| Crystal | System | Theory | Remark | Result |
|---|---|---|---|---|
| pristine (001) facet of monoclinic-phase HfO2 | ordered monolayer of the amine C10H6F17N (R-NH2 → RNH2*, R = 1H,1H,2H,2H-perfluorodecyl), 2.53 molecules per square nanometre, with 2 in the computational cell | r2SCAN+rVV10 on rev-vdW-DF2 geometries | not checked against measurements; includes a rearrangement of the surface | reaction energy per molecule (from the uncoated surface and the gas, negative if favourable) -2.71 eV |
| bare α-Al2O3(0001) | ordered monolayer of the thiol C11H25NS (R-SH → RS* + H*, R = 11-aminoundecyl, H* on a surface anion), 5.11 molecules per nm², 1 per cell | optB88-vdW on rev-vdW-DF2 geometries | not checked against measurements | reaction energy per molecule (from the uncoated surface and the gas, negative if favourable) -2.81 eV |
| bare Cu(111) | ordered monolayer of the phosphonic acid C6H6F9O3P (R-PO(OH)2 → RPO3H* + ½ H2, R = 1H,1H,2H,2H-perfluorohexyl), 2.6 molecules per nm², 1 per cell | optB88-vdW on rev-vdW-DF2 geometries | not checked against measurements | reaction energy per molecule (from the uncoated surface and the gas, negative if favourable) -1.68 eV |
| pristine anatase TiO2(101) | ordered monolayer of the thiol C12H10S (R-SH → RS* + H*, R = biphenyl-4-yl, H* on a surface anion), 3.45 molecules per square nanometre, with 2 in the computational cell | r2SCAN+rVV10 on rev-vdW-DF2 geometries | not checked against measurements; protons moved, so the layer isn't quite the equation's product | reaction energy per molecule (from the uncoated surface and the gas, negative if favourable) -1.42 eV |
| (110) face of bare molybdenum | ordered monolayer of the thiol C12H26S (R-SH → RS* + ½ H2, R = dodecyl), 4.09 molecules per square nanometre, with 2 in the computational cell | BEEF-vdW on rev-vdW-DF2 geometries | not checked against measurements | reaction energy per molecule (from the uncoated surface and the gas, negative if favourable) -2.94 eV; work function of the uncoated surface 4.80 eV |
| (110) face of bare tungsten | ordered monolayer of the carboxylic acid C11H5F17O2 (R-COOH → RCOO* + ½ H2, R = 1H,1H,2H,2H-perfluorodecyl), 2.83 molecules per square nanometre, with 1 in the computational cell | rev-vdW-DF2 | not checked against measurements | reaction energy per molecule (from the uncoated surface and the gas, negative if favourable) -2.76 eV; reaction energy per area (from the uncoated surface and the gas, negative if favourable) -7.8 eV/nm²; work function of the uncoated surface 5.08 eV |
| bare (100) surface of TiN | ordered monolayer of the amine C18H39N (R-NH2 → RNH2*, R = octadecyl), 3.2 molecules per square nanometre, with 2 in the computational cell | BEEF-vdW on rev-vdW-DF2 geometries | not checked against measurements | reaction energy per molecule (from the uncoated surface and the gas, negative if favourable) -1.69 eV; work function of the uncoated surface 3.14 eV |
| (0001) face of bare ruthenium | ordered monolayer of the carboxylic acid C13H23F3O2 (R-COOH → RCOO* + ½ H2, R = 12,12,12-trifluorododecyl), 4.54 molecules per square nanometre, with 2 in the computational cell | optB88-vdW on rev-vdW-DF2 geometries | not checked against measurements | reaction energy per molecule (from the uncoated surface and the gas, negative if favourable) -2.87 eV |
| bare (111) surface of Cu2O | ordered monolayer of the carboxylic acid C7H5F9O2 (R-COOH → RCOO* + H*, R = 1H,1H,2H,2H-perfluorohexyl, H* on a surface anion), 1.61 molecules per square nanometre, with 1 in the computational cell | r2SCAN+rVV10 on rev-vdW-DF2 geometries | not checked against measurements; a non-stoichiometric surface may be more stable; includes a rearrangement of the surface | reaction energy per molecule (from the uncoated surface and the gas, negative if favourable) -2.27 eV |
| (111) face of bare silver | ordered monolayer of the carboxylic acid C13H26O2 (R-COOH → RCOO* + ½ H2, R = dodecyl), 4.63 molecules per square nanometre, with 1 in the computational cell | r2SCAN+rVV10 on rev-vdW-DF2 geometries | not checked against measurements | reaction energy per molecule (from the uncoated surface and the gas, negative if favourable) -1.38 eV; work function of the uncoated surface 4.53 eV |
| α-cristobalite SiO2(101) with 4.9 single silanols per nm² | ordered monolayer of the silanetriol C10H7F17O3Si (O-H* + R-Si(OH)3 → O-Si(OH)2R* + H2O, R = 1H,1H,2H,2H-perfluorodecyl), 2.45 molecules per nm², 1 per cell | rev-vdW-DF2 | not checked against measurements; the silanes aren't cross-linked | reaction energy per molecule (from the uncoated surface and the gas, negative if favourable) -1.31 eV; reaction energy per area (from the uncoated surface and the gas, negative if favourable) -3.2 eV/nm² |
| bare Co(0001) | ordered monolayer of the sulfonic acid C8H18O3S (R-SO3H → RSO3* + ½ H2, R = octyl), 4.76 molecules per nm², 1 per cell | r2SCAN+rVV10 on rev-vdW-DF2 geometries | not checked against measurements | reaction energy per molecule (from the uncoated surface and the gas, negative if favourable) -2.02 eV; work function of the uncoated surface 5.11 eV |